Simulation summary

ωB97M-V/SMD//B3LYP-D4 run on aqueous etch step in which HF2⁻ breaks the Si-O bond of the Sn-silicate cluster Si(OH)3-OSn(OH)3, 3 further explicit waters, etchant at 1 mol/L, associative path (remark: this method missed its lab check; the metal has fewer neighbors than in many solids, so may react far more easily than its film; the metal may hold too few waters; forms with a further bridge, which can be much lower, were left out) finished: gas-phase electronic contribution to ΔG‡ at 25 °C = 57.0 kJ mol⁻¹, continuum solvation contribution to ΔG‡ at 25 °C = -11.3 kJ mol⁻¹, zero-point energy contribution to the Gibbs free energy of activation at 25 °C = -3.8 kJ mol⁻¹, ΔH_therm contribution to ΔG‡(25 °C) = -1.1 kJ mol⁻¹, −TΔS‡ at 25 °C = 2.4 kJ mol⁻¹
HSE run on O vacancy with added F near the amorphous SiO2/amorphous InGaZnO4 interface, 0.3 Å into the amorphous SiO2 from interface 1 (remark: one site in one model; not checked against measurements) finished: binding energy E_b referenced to an isolated F atom, positive for a bound state, with the defect charge unchanged at +1 = 6.52 eV
ωB97M-V//ωB97X-D3(BJ) run on gas-phase dissociation Zr(OtBu)2⁺ → Zr(OtBu)⁺ + OtBu (remark: not checked against measurements) finished: dissociation energy (T = 0 K) = 5.33 eV
B3LYP-D4/C-PCM run on second transition state in the aqueous cleavage of the Si-O bond of Si(OH)3-OZr(OH)3 (a cluster model of a silicate of Zr) by F⁻, 3 further explicit waters, etchant at 1 mol/L, associative path; at this point: Si-O breaks finished: distance between the central Si and the leaving O = 2.255 Å, unsigned wavenumber of the imaginary mode = 182 cm^-1